Calculated properties

[PET-OMAD-S (machine-learned potential)] As5In8N3 (I-4m2), Ge atom occupying an As lattice site (site 1 of 2), sublattice concentration 1/10: substitution energy = 0.99 eV